We ran LAK on r2SCAN geometries on an In atom (with a share of the trapped electrons; neighbours O at 2.07, 2.18, 2.21 and 2.30 Å; nearest metal In at 2.97 Å; 4.66 Å from the defect) at interstitial H (charge -1; as a hydroxyl; nearest metals In at 2.4 Å, In at 2.5 Å, In at 2.6 Å, In at 2.8 Å and In at 3.1 Å) in non-crystalline In₂O₃ (remark: such values missed their lab check, which had only other elements; a learned potential made the glass; the structure isn't a minimum in HSE06; metals trap two of the electrons, and in HSE06 such forms are almost never as stable as charge +1; includes a lasting rearrangement of the glass) and found that its C_Q(¹¹⁵In) is 364 MHz and its asymmetry parameter of the nuclear quadrupole interaction is 0.62.

When one Ru atom on free-standing monolayer 1H-WS2 with a vacancy of one W and all its six S neighbours is calculated with r2SCAN+rVV10 (remark: this method missed its lab check; the empty opening is metastable), the binding energy at the most stable site, relative to the free atom (positive = bound) is 7.44 eV, the E_f at the lowest-energy site (μ_Ru = bulk Ru) is -0.77 eV and the energy of the lowest-energy site referenced to the adatom on the pristine sheet is -4.92 eV.

When the reaction Ni* + 2 Cl* + 2 CH3OH(g) → Ni vacancy + Ni(OCH3)2(g) + 2 HCl(g) at a top Ni atom (originally bonded to 5 Cl) on NiCl₂(10-14) slab (1.44 nm² cell) is calculated with rev-vdW-DF2//r2SCAN+rVV10 (remark: r2SCAN+rVV10 missed its lab check on which materials etch), the net reaction energy per atom removed is 3.84 eV.

When a Zn atom (bonded to 4 O at 1.96 to 2.07 Å) in amorphous InGaZnO4 of low density (5.53 g/cm³) (defect-free, quenched sample 5) is calculated with r2SCAN meta-GGA (remark: such values missed their lab check; a learned potential made the glass), the zinc-67 quadrupolar coupling C_Q is 41.1 MHz and the asymmetry parameter of the nuclear quadrupole interaction is 0.27.